AlMo4Si3Ge4 (Imm2) | DFT-r2SCAN | average distance between Si and its 10 nearest neighbours 2.676 Å
Nb2TaSi4Ge2 (P1) | DFT-r2SCAN | average distance between Si and its 10 nearest neighbours 2.723 Å
V6PdPtSi3Ge (Pm) | DFT-r2SCAN | average distance between Si and its 10 nearest neighbours 2.599 Å | average distance between Ge and its 10 nearest neighbours 2.633 Å